Computed values

- ScHfTe3 (P3m1): r²SCAN density 6.64 g/cm^3, decomposition energy (negative if stable) 123 meV/atom, atomization energy per atom 4.50 eV atom⁻¹, electronic DOS g(E_F) 0.40 per eV per atom
- CsAlSeS (P21/c): r²SCAN density 3.39 g/cm^3, decomposition energy (negative if stable) 3 meV/atom, atomization energy per atom 3.91 eV atom⁻¹
- NaLiCaPd2 (Pnma): r²SCAN density 4.58 g/cm^3, atomization energy per atom 2.89 eV atom⁻¹, electronic DOS g(E_F) 0.267 per eV per atom
- Sb2O3 (P212121): r²SCAN density 5.58 g/cm^3, decomposition energy (negative if stable) 33 meV/atom, atomization energy per atom 4.09 eV atom⁻¹ [measured: Sb2O3 (phase not stated): density = 5.7 g/cm³ (powder, relative density of pigment), cohesive energy = 4.14 eV per atom (heats of formation)]
- CaGa2Si2As2 (R-3m): r2SCAN+rVV10 density 4.19 g/cm^3, decomposition energy (negative if stable) 10 meV/atom, atomization energy per atom 3.98 eV atom⁻¹
- LiIrSn4 (I4/mcm): r2SCAN+rVV10 density 9.09 g/cm^3, decomposition energy (negative if stable) -34 meV/atom, atomization energy per atom 4.16 eV atom⁻¹, electronic DOS g(E_F) 0.20 per eV per atom
- Y3ONS2 (C2/m): r²SCAN density 4.41 g/cm^3, decomposition energy (negative if stable) 7 meV/atom, atomization energy per atom 6.39 eV atom⁻¹
- LaBiO2Se (Cmcm): r²SCAN density 7.82 g/cm^3, decomposition energy (negative if stable) -13 meV/atom, atomization energy per atom 5.13 eV atom⁻¹
- W3Si2O12 (Pbcn): r2SCAN+U density 5.23 g/cm^3, decomposition energy (negative if stable) 79 meV/atom
- Hf5Si3B (P63/mcm): r²SCAN density 10.91 g/cm^3, decomposition energy (negative if stable) 68 meV/atom, atomization energy per atom 6.59 eV atom⁻¹, electronic DOS g(E_F) 0.57 per eV per atom
- CaPbFeNbO6 (R3): r2SCAN+U density 6.60 g/cm^3
- HfW2O8 (P-31c): r2SCAN+rVV10 density 6.74 g/cm^3, decomposition energy (negative if stable) 70 meV/atom, atomization energy per atom 6.89 eV atom⁻¹
- Hf3Nb5Cu3 (I4mm): r²SCAN density 10.39 g/cm^3, decomposition energy (negative if stable) 38 meV/atom, atomization energy per atom 5.78 eV atom⁻¹, electronic DOS g(E_F) 1.02 per eV per atom
- CrVO4-type InPO4 (Cmcm): r²SCAN density 4.78 g/cm^3, decomposition energy (negative if stable) -60 meV/atom, atomization energy per atom 5.11 eV atom⁻¹ [measured: density = 4.9 g/cm³]
- LuNbO3 (Ima2), NM calculation: r2SCAN+rVV10 density 8.64 g/cm^3, atomization energy per atom 7.29 eV atom⁻¹
- Sc2BO (Cmcm): r²SCAN density 4.00 g/cm^3, decomposition energy (negative if stable) 72 meV/atom, atomization energy per atom 6.15 eV atom⁻¹, electronic DOS g(E_F) 0.30 per eV per atom